CdHgSe2 [P3m1], +0.5% biaxial strain in the (0001) plane by Stillinger-Weber (force field) => atomic volume 28 Å³/atom